Computed values

With DFT-r2SCAN, we obtain for rhombohedral Ba<sub>2</sub>Pt<sub>6</sub>SnB (R-3m, #166) a L* value of 79, an a* (CIELAB colour) of -1, a CIELAB yellow-blue coordinate b* of 6 and a chroma C* of 6.

Calculations on Fe6IrSi (P4/mmm) with DFT-r2SCAN yield a formation energy from the elements of -0.14 eV per atom.

With r2SCAN+U, we obtain for LiNiCo2F8 (Cmmm) a net spin moment of 0.42 μ_B/atom.

With DFT-r2SCAN, we obtain for hexagonal Zr<sub>5</sub>Sn<sub>3</sub>O (P6<sub>3</sub>/mcm, #193) an electric field gradient (EFG) V<sub>zz</sub> at tin nuclei of -14.1 ×10²¹ V/m², a η<sub>Q</sub>(Sn) of 0.94, an electric field gradient (EFG) V<sub>zz</sub> at oxygen nuclei of -0.34 ×10²¹ V/m², a η<sub>Q</sub>(O) of 0.00, a magnitude of C<sub>Q</sub>(O) of 0.212 MHz and a highest-frequency O NQR line of 0.064 MHz.